Simulation summary

InGaZnO4 (amorphous, low density, 5.53 g/cm³), Zn atom (bonded to 4 O at 1.92 to 2.03 Å), quenched sample no. 4, free of defects | HSE06 on r²SCAN geometries (remark: such values missed their lab check; a learned potential made the glass; the sign means little, as η is near 1) | ⁶⁷Zn NMR quadrupolar coupling parameter C_Q: -13.3 MHz
amorphous indium-zinc oxide (1:3 In:Zn), Zn atom (bonded to 4 O at 1.89 to 2.19 Å), quenched sample no. 2, free of defects | r²SCAN with semicore states (remark: such values missed their lab check; a learned potential made the glass) | ⁶⁷Zn NMR quadrupolar coupling parameter C_Q: 29.3 MHz
amorphous oxide with a metal composition of In:Ga:Zn = 1:1:2, Zn atom (bonded to 4 O; 3.44 Å from the defect) at an O vacancy (charge 0; the missing O was bonded to 2 Ga and 1 Zn; nearest metals Ga at 1.5 Å, Ga at 1.8 Å, Ga at 3.2 Å, Zn at 3.3 Å and Zn at 3.4 Å) | HSE06 on r²SCAN geometries (remark: such values missed their lab check; a learned potential made the glass; includes a lasting rearrangement of the glass) | ⁶⁷Zn NMR quadrupolar coupling parameter C_Q: -18.6 MHz